Calculations on MgZn5STe3Se2 (Pm) with DFT-HSE06 yield a MgZn5SSe5–MgZn5STe5 mixing energy (Pm endmembers as reference) of 19.67 meV per atom.